First-principles data

Calculations on InWO3 [Pm-3m] (-1.5% uniaxial strain along [001]) with PBEsol yield an energy relative to the unstrained cell of 3.286 meV/atom and a uniaxial stress, positive in tension of -5.589 GPa.